Q: What does r2SCAN with HSE06's shift give for amorphous Ge50Te34S16 (remark: a learned potential made the glass; this method failed a lab check: Tauc gap, between like materials)?
A: The calculated Tauc gap is 0.461 eV.

Task: estimate the r2SCAN with HSE06's shift result for amorphous Si72P28 oxide (remark: a learned potential made the glass).
Answer: calculated Tauc gap 7.75 eV and refractive index at a wavelength of 633 nm 1.490

Q: What does r2SCAN with HSE06's shift give for amorphous 76.8SiO₂–8.1P₂O₅–15.1MgO (mol%) (remark: a learned potential made the glass)?
A: The calculated Tauc gap is 7.16 eV and the refractive index at a wavelength of 633 nm is 1.506.

Task: estimate the r2SCAN with HSE06's shift result for amorphous As17Ge14Se57Te12 (remark: a learned potential made the glass; this method failed a lab check: Tauc gap, between like materials).
Answer: calculated Tauc gap 1.39 eV

Task: estimate the r2SCAN+rVV10 result for a-N₄₆Si₄₅C₉ (mass density 2.861 g cm⁻³) (remark: a learned potential made the glass).
Answer: Young's modulus 264 GPa, mean bond distance 1.808 Å, ΔE_form -0.813 eV per atom and pressure P -8.5 GPa

Q: What does r2SCAN with HSE06's shift give for amorphous 81.7SnO₂–18.3Ga₂O₃ (mol%) (remark: a learned potential made the glass)?
A: The refractive index at a wavelength of 633 nm is 2.024.

Q: What does r2SCAN+rVV10 give for amorphous 69.5In₂O₃–30.5SnO₂ (mol%) (remark: a learned potential made the glass)?
A: The mass density (ρ) is 6.841 g/cc, the Young's modulus is 110 GPa, the mean cationic coordination number ⟨CN⟩ is 5.65, the mean bond distance is 2.140 Å and the ΔE_form is -1.78 eV per atom.

Task: estimate the HSE06 result for amorphous 78SiO₂–22La₂O₃ (mol%) (remark: a learned potential made the glass).
Answer: calculated Eg (with band tails) 5.87 eV